Simulation summary

| compound | space group | system | theory | theoretical direct band gap [eV] |
|---|---|---|---|---|
| Hf₂CN₄ | P3̄m1 | +2% uniaxial strain along [0001] | DD-PBE0 | 3.946 |
| Al₄AsSb₃ | P4̄m2 | - | DFT (r2SCAN) | 1.240 |